According to r²SCAN, O-vacancy-assisted migration of O-site S in A-type lanthanum oxide (path: the lowest for long-range travel within one plane, charge +2) (remark: it may have changed its form; not checked against measurements) has a migration barrier E_m (ε_biaxial = +2%, (001) plane) of 1.510 eV.

At the r²SCAN level, one impact of a neutral 80 eV Ar atom on graphite(0001) (incident along the normal, aimed at a point 0.1 Å from the middle of the widest gap between the top atoms, on a line that passes 1.32 Å from C at the top and 1.36 Å from C at the top, slab at 0 K, at the moment of the greatest force on the projectile) (remark: not checked against measurements; one trajectory, not a mean) shows a potential energy referenced to the undisturbed surface and a distant projectile of 28.44 eV.